HSE06 run on ordered Hf0.5Zr0.5O2 (Pc), (Sc_Hf–Y_Zr) defect complex, an ordered alloy, in its lowest form at each charge (remark: the pair may not be bound; not checked against measurements) finished: Fermi level above E_V at which the stable charge state changes between 0 and -2, for a hydrostatic volume change of -1.5% = 1.042 eV, Fermi level above E_V at which the stable charge state changes between 0 and -2, for a hydrostatic volume change of +1.5% = 1.100 eV, Fermi level above E_V at which the stable charge state changes between 0 and -2, with -2% biaxial strain in the (001) plane = 1.055 eV, Fermi level above E_V at which the stable charge state changes between 0 and -2, with +2% biaxial strain in the (001) plane = 1.093 eV, ε(0/-2) − E_VBM under [100] uniaxial stress at -1% strain = 1.062 eV, ε(0/-2) − E_VBM under [100] uniaxial stress at +1% strain = 1.077 eV
HSE06 run on monoclinic gallium oxide, (S_O–O_i) defect complex, in its lowest form at each charge (remark: the pair may not be bound; its two charges lie on unlike sites or axes; not checked against measurements) finished: Fermi level above E_V at which the stable charge state changes between 0 and -2, for a hydrostatic volume change of -1.5% = 4.179 eV, Fermi level above E_V at which the stable charge state changes between 0 and -2, for a hydrostatic volume change of +1.5% = 3.985 eV, Fermi level above E_V at which the stable charge state changes between 0 and -2, with -2% biaxial strain in the (001) plane = 4.316 eV, Fermi level above E_V at which the stable charge state changes between 0 and -2, with +2% biaxial strain in the (001) plane = 3.753 eV, ε(0/-2) − E_VBM under [100] uniaxial stress at -1% strain = 4.111 eV, ε(0/-2) − E_VBM under [100] uniaxial stress at +1% strain = 4.049 eV